Simulation summary

crystal; symmetry; functional; E_f [eV atom⁻¹]
ScGa6; P4/nbm; r²SCAN; -0.24
Zr₁₂Zn₃Al; P4/mmm; r²SCAN; -0.17
La2Au17; R-3m; r²SCAN; -0.33
Hf2PtAu6; C2/m; r²SCAN; -0.47
CsYIn₂Br₆; R3; r²SCAN+rVV10; -1.53
Sc₂Rh₃Zn₂; C2/m; r²SCAN; -0.75
Cs2AgErCl6; Fm-3m; r²SCAN+rVV10; -2.24
FeGa₂VO₆; C2/c; r²SCAN+U; -2.10
La₂Ag₂GeSi; P6̄m2; r²SCAN; -0.67
Y₆C₂TeS₃; C2/m; r²SCAN; -1.61
Au₂Al₂Se₃S; C2; r²SCAN; -0.63
La3RuRh; P21/c; r²SCAN; -0.46